CoPdNi [I4mm] by GGA-PBE -> bulk modulus 186 GPa
monoclinic ordered PbSnS₁.₅Se₁.₅ [C2/m] by LDA -> density of states within about 0.2 eV of the Fermi level 0.461 states/eV per atom
NaCdSb [Pnma], (010) surface, 4.7 Å film by GGA-PBEsol -> calculated smallest direct gap 0.622 eV
hexagonal ordered GaTe₀.₅Se₀.₅ [P6₃mc], two-dimensional (2D) nanosheet, 3 layers thick by HSE06@PBE (remark: doubtful) -> ionization energy 4.83 eV
tetragonal Cu₃Al [P4/mmm], neutral Al on the Cu site (site 2 of 2), calculated in a cell of 32 atoms by GGA-PBE -> density of states within about 0.4 eV of the Fermi level 0.285 states/eV per atom
ScInN2 [P4/mmm] by GGA-PBEsol -> formation energy -0.91 eV per atom
alpha-SnO [P4/nmm], sheet, 3 layers by LDA -> electron affinity 4.27 eV; vs experimental value: SnO (P4/nmm): electron affinity 3.8 eV (printed film about 4 nm thick, UPS)
(0001)-oriented α-quartz germania surface [P3₂21], film 9.6 angstroms in thickness by LDA (remark: doubtful: it includes the strain energy of another functional's geometry) -> surface energy 0.49 J/m²